Tl3OAt (space group P63/mmc), neutral astatine monovacancy, 30-site supercell by DD-r²SCANH -> calculated largest eigenvalue gap in the neighborhood of the Fermi level 1.579 eV, largest local spin magnetic moment μ_spin 0.023 μ_B
tungsten diarsenide (space group Cmc21), (010)-oriented surface, slab thickness = 17.6 Å by r²SCAN -> E_surf 1.08 J m-2
Ge3Si (space group Pm), neutral Si vacancy (site 4 of 4), 64-atom cell by HSE -> calculated largest eigenvalue gap in the neighborhood of the Fermi level 0.315 eV, calculated energy separation between the highest filled and lowest empty states 0.000 eV
ordered Hf0.5Zr0.5SnS4, (100) thin film, ca. 12 Å thick, outermost sulfur exchanged for selenium by r²SCAN -> electron affinity (EA) 5.40 eV
Cu2ZnSnS4 (space group I-42m), Sc substituting for Sn, 1 in 5 by r²SCAN+rVV10 -> calculated largest eigenvalue gap in the neighborhood of the Fermi level 0.616 eV, calculated energy separation between the highest filled and lowest empty states 0.000 eV
Au4Cu2Li3 (space group C2/m) by HSE -> V/N 15.0 Å³/atom
BiPd2Ca2 (space group P4/mbm), (100)-oriented surface, slab thickness = 3.9 Å by HSE (remark: doubtful: it includes the strain energy of another functional's geometry) -> E_surf 0.82 J m-2
Ba2SrTaO6 (space group C2/m), (010) surface, 9.1 Å film by HSE -> calculated E_gap 0.00 eV
Sn2Ca3O7 (space group Cmc21), nitrogen incorporated on the oxygen sublattice (next to 2 Ca and 2 Sn), on 1 of 14 sublattice sites by SCAN+rVV10 -> cell spin magnetic moment 1.001 μ_B, largest local spin magnetic moment μ_spin 0.591 μ_B
Nb10Ge7 (space group P-31m), neutral Nb vacancy (site 1 of 3), 34-atom cell by r²SCAN -> electronic density of states near the Fermi level (within about 0.4 eV) 0.484 states/eV per atom
B2NAs (space group C2), 2D sheet, 2-layer-thick film by rev-vdW-DF2 -> calculated direct band gap 1.421 eV
FeTi3S6 (space group P-31c), neutral iron self-interstitial, 40-site supercell by r²SCAN -> maximum host-atom displacement 0.082 Å
CdPdGd (space group P-62m) by r²SCAN (remark: doubtful: it includes the strain energy of another functional's geometry) -> formation enthalpy -0.68 eV/atom
LaCoNiGa5 (space group Imm2) by PET-OMat-S (machine-learned potential) -> bulk modulus B 86 GPa
Cd5MgS2Te4 (space group Cm) by HSE -> length of lattice vector a 4.452 Å, b-axis lattice constant 7.741 Å, c-axis lattice parameter 11.82 Å
La2ScRh4Ge3 (space group C222), As substituting for Ge (5-fold site), 1 in 9 by r²SCAN+SOC (remark: doubtful: it includes the strain energy of another functional's geometry) -> substitution energy -0.38 eV
MnBa2O4 (space group I4/mmm), (001)-oriented surface, slab thickness = 13.1 Å by HSE03 (remark: not the ground state; doubtful) -> electron affinity (EA) 3.34 eV
SnLiBr3 (space group P-1), iodine incorporated on the bromine sublattice (next to 1 Li), on 1 of 18 sublattice sites by r²SCAN -> length of lattice vector a 4.370 Å, b-axis lattice constant 7.276 Å, c-axis lattice parameter 10.28 Å, ⟨d_NN⟩ at the dopant site 2.771 Å, atomic volume change ΔΩ/Ω_0 1.582 %
YInSe3 (space group R-3), neutral In vacancy, 30-atom cell, from the pure elements by MACE-MPA-0 (machine-learned potential) -> E_f 3.40 eV
Ga2SSeTe (space group Cc), bromine incorporated on the selenium sublattice, on 1 of 6 sublattice sites by GGA-PBEsol -> substitution energy 0.96 eV
SrB2PtO6 (space group R-3) by r²SCAN+D3(BJ) -> calculated largest eigenvalue gap in the neighborhood of the Fermi level 2.729 eV, calculated energy separation between the highest filled and lowest empty states 2.729 eV
Al4PtCo2Ru (space group R-3m), (11-20)-oriented surface, slab thickness = 4.1 Å by MS-PBEl -> magnetization M 0.38 μ_B/atom
red lead (space group Pbam), arsenic incorporated on the lead sublattice (site 1 of 2), on 1 of 12 sublattice sites by rev-vdW-DF2 (remark: doubtful) -> cell spin magnetic moment 0.331 μ_B, largest local spin magnetic moment μ_spin 0.069 μ_B
NiNdSb2 (space group P4/nmm), (100)-oriented surface, slab thickness = 4.3 Å by PBEsol+SOC (remark: doubtful: differences from other cells or methods may come from unequal k-meshes, smearings or other settings) -> magnitude of the largest atomic orbital magnetic moment 2.079 μ_B
ordered Sn0.0625Ge0.75Si0.1875 (space group Pm), aluminum incorporated on the germanium sublattice (site 12 of 12), on 1 of 24 sublattice sites by AM05 (remark: doubtful: it includes the strain energy of another functional's geometry) -> substitution energy 0.54 eV
Os3ZrB2 (space group P6/mmm) by MS-B86bl -> formation enthalpy -0.31 eV/atom
Ti2LaKO6 (space group Amm2), selenium incorporated on the oxygen sublattice (site 3 of 3), on 1 of 24 sublattice sites by HSE -> calculated largest eigenvalue gap in the neighborhood of the Fermi level 3.275 eV, calculated energy separation between the highest filled and lowest empty states 3.275 eV
ZnRhRuTi (space group F-43m) by DFT-LDA -> calculated E_gap 0.00 eV
TaNi5 (space group Cmmm), Ti substituting for Ta, 1 in 6 by r²SCAN -> substitution energy -0.39 eV
Sr2Au4Ga3Al (space group C222), Ag substituting for Au (site 3 of 3), 1 in 12 by HSE -> electronic density of states near the Fermi level (within about 0.4 eV) 0.352 states/eV per atom
GaZn2Hf2 (space group P4/mbm), (100)-oriented surface, slab thickness = 12.8 Å by r²SCAN -> mean nearest-neighbour distance 2.595 Å, extent of the slab's atomic coordinates along the surface normal 11.98 Å, shortest nearest-neighbor distance 2.418 Å
ordered Zr0.25Ti0.75Se2, neutral selenium monovacancy (next to 2 Ti and 1 Zr) in a sheet, 36-atom cell, chemical potentials of the pure elements by r²SCAN+rVV10 (remark: doubtful: it includes the strain energy of another functional's geometry) -> E_f 1.89 eV